DFT results

crystal, space group, method, calculated smallest direct gap [eV]
sodium lithium zinc telluride (NaLiZnTe2), "P3m1, no. 156", MVS, 2.247